- BN (F-43m), C on N's site: r²SCAN with HSE06 band edges + a polaron self-interaction correction (remark: may be too deep; the host's gap may be too narrow; this method missed its lab check) charge-state transition level (0/−) referenced to the VBM 1.31 eV, charge-state transition level (0/−) under the CBM 4.48 eV
- dissociative attachment process e + RuO(OH)2 → O + Ru(OH)2⁻ in the gas phase: CCSD(T)//ωB97X-D3(BJ) (remark: not checked against measurements; some of this molecule's thresholds have a large triples correction; a ground state's spin is unsure) 0 K thermochemical limit for the reaction 3.07 eV